Simulation summary

r2SCAN+rVV10 run on Bi(IO3)(SO4) (space group P21/c) finished: shear modulus = 28 GPa, Young's modulus = 73 GPa